Computed values

Formula, Case, Theory, Remark, Stable charge state at EF = VBM of β-Ga2O3 [e], Thermodynamically stable charge state with Fermi level at the conduction band edge of β-Ga2O3 [e]
W on Ga's site near the interface of amorphous SiO2 on β-Ga2O3(-201), 2.6 Å into the β-Ga2O3 from interface 1, HSE06, one site in one model; shallow levels aren't counted, 3, 0.00
W on Ga's site with added H near the interface of amorphous Al2O3 on β-Ga2O3(-201), 7.0 Å into the β-Ga2O3 from interface 1, r2SCAN, one site in one model; shallow levels aren't counted; the passivant doesn't stay bonded at the defect; its depth differs with its charge, 4, 1